Computed values

trigonal NbWSSe3 (space group P3m1, trigonal), (0001)-plane biaxial strain: -0.8%; GFN1-xTB (tight binding) (remark: doubtful: it relaxed to a cell whose proportions differ from the given one's by over 8%); volume: 17.6 A^3/atom
trigonal La3N2S (space group P-3m1, trigonal); PBEsol+D3(BJ); near-Fermi-level density of states (DOS, window half-width ≈ 0.2 eV): 0.234 states/eV per atom
rhombohedral H4SnNI3 (space group R3, rhombohedral); GAM; minimum optical phonon frequency ω_min at the Γ point (imaginary modes negative): 31.65 cm-1
trigonal SrBe2P2 (space group P-3m1, trigonal); PBEsol; minimum optical phonon frequency ω_min at the Γ point (imaginary modes negative): 121.7 cm-1
monoclinic InGa3PSb3 (space group Cm, monoclinic); PBEsol; heat of formation: 0.03 eV atom⁻¹
tetragonal AuCu3Hg4 (space group P4/mmm, tetragonal); LDA; near-Fermi-level density of states (DOS, window half-width ≈ 0.2 eV): 0.286 states/eV per atom
tetragonal Ti2NiH2 (space group I4/mmm, tetragonal); HSE06 (remark: doubtful: it relaxed to a cell whose proportions differ from the given one's by over 8%); volume: 9.6 A^3/atom
WNi2 (space group P6/mmm); LDA; near-Fermi-level density of states (DOS, window half-width ≈ 0.2 eV): 0.740 states/eV per atom; average Fermi velocity: 4.472 10⁵ m/s
cubic SrLaAgGe (space group F-43m, cubic); PBEsol; polycrystalline longitudinal sound velocity: 3.713 km/s; isotropic aggregate VS: 2.037 km/s; θD^el: 226.8 K
trigonal Ba2CdO3 (space group P-3m1, trigonal); r²SCAN; density ρ: 6.656 g/cm^3; average nearest-neighbour interatomic distance: 2.590 Å; a-axis lattice constant: 3.742 Å; c: 8.949 Å; ⟨dNN⟩ (Ba site, 6-fold coordination): 2.703 Å
Mg2NiAl3 (space group P63/mmc); r²SCAN; basal-plane ρe-ph at 300 K: 9.950 μΩ cm; phonon-limited resistivity along the c axis at 300 K: 13.10 μΩ cm; EPC constant λ: 0.295; electron mean free path (EMFP) at 300 K: 14.45 nm
WTa3C4 (space group Amm2); r²SCAN+SOC; near-Fermi-level density of states (DOS, window half-width ≈ 0.2 eV): 0.434 states/eV per atom